With DFT (r2SCAN), we obtain for ZnAu3Ca2Ge4 (space group P-4m2) an interband part of Im ε(ω) at a photon energy of 3 eV of 14 and an interband part of Im ε(ω) at a photon energy of 5 eV of 6.1.
With r2SCAN with spin–orbit coupling, we obtain for Ta3InO9 (space group P21/m) a hole-band spin splitting of 0.00 meV, a valence-band spin-splitting coefficient α of 0.00 eV Å, a CB spin splitting of 0.00 meV and a coefficient α of the linear-in-k spin splitting in the conduction band of 0.00 eV Å.
With r2SCAN+rVV10 shifted to the HSE06 gap, we obtain for C16H11N5S2 (space group P-1) a computed E_onset − Eg of 0.12 eV, an E_onset (direct absorption, α = 10/μm) of 2.92 eV, an α_dir(589 nm) of 0.00 per μm and an ideal solar cell efficiency η (thickness L = 0.5 μm, direct absorption) of 6.6 %.
With DFT (r2SCAN), we obtain for BiCu2La5 (space group I4/mcm) a total spin moment (SOC included) of 0.64 μB per formula unit.
Calculations on YSeF (space group P63/mmc) with DFT (r2SCAN) yield an energy above hull (E_hull) of 39 meV/atom, a cohesive energy (E_coh) of 5.68 eV/atom and a crystal density of 4.83 g cm⁻³.
Calculations on Li3HoEr2Te6 (space group C2/m) with r2SCAN+rVV10 yield a dNN(Li–Te) of 3.01 angstrom, a dNN(Er–Te) of 3.04 angstrom and a dNN(Ho–Te) of 3.05 angstrom.
With DFT (r2SCAN), we obtain for Ta5V (space group Cmcm) a computed VBM–CBM gap of 0.00 eV.
Calculations on C26H24Cl2CoN4O8 (space group P-1) with hybrid DFT (HSE06) yield a computed VBM–CBM gap of 3.45 eV.